Calculated properties

constrained RPA (on PBEsol's bands without spin) gives RbCuF4 in I4/mcm an on-site Coulomb repulsion U in the frontier d bands from constrained RPA of 3.7 eV, an intra-atomic exchange parameter J_cRPA for the frontier d states of 0.42 eV, a U/W for the frontier d manifold in the constrained random-phase approximation of 1.82 and a ratio of the intersite electron-transfer energy cost to the hopping-induced orbital broadening of 1.86.
r2SCAN+U predicts that Li₂MnSiO₄ in P1 has an energy relative to competing phases of 19 meV per atom.